Calculated properties

Q: What does RPBE on rescaled r²SCAN geometries give for Cu₂Al₃ (space group P3̄m1) (remark: not checked against measurements)?
A: The bulk ballistic conductance per unit area along [21̄1̄0] at 300 K is 0.608 ×10¹⁵ S/m².

Q: What does PBEsol on rescaled r²SCAN geometries give for hafnium nitride (space group Fm3̄m) (remark: not checked against measurements)?
A: The bulk ballistic conductance per unit area along [11̄0] at 300 K is 1.17 ×10¹⁵ S/m².

Task: estimate the PBEsol on rescaled r²SCAN geometries result for Al₂Sc (space group Fd3̄m) (remark: not checked against measurements).
Answer: bulk ballistic conductance per unit area along [011̄] at 300 K 0.545 ×10¹⁵ S/m²

Q: What does DFT (r2SCAN) give for triniobium aluminide (space group Pm3̄n) (remark: not checked against measurements)?
A: The bulk ballistic conductance per unit area along [11̄0] at 300 K is 1.00 ×10¹⁵ S/m².

Task: estimate the PBEsol on rescaled r²SCAN geometries result for OsAl (space group Pm3̄m) (remark: not checked against measurements).
Answer: bulk ballistic conductance per unit area along [101̄] at 300 K 1.37 ×10¹⁵ S/m²

Q: What does PBEsol + non-self-consistent spin-orbit coupling on rescaled r²SCAN geometries give for trimolybdenum silicide (space group Pm3̄n) (remark: not checked against measurements)?
A: The bulk ballistic conductance per unit area along [110] at 300 K is 0.763 ×10¹⁵ S/m².

Q: What does DFT (r2SCAN) give for Al₃Hf (space group I4/mmm) (D022 structure) (remark: not checked against measurements)?
A: The bulk ballistic conductance per unit area along [110] at 300 K is 0.465 ×10¹⁵ S/m².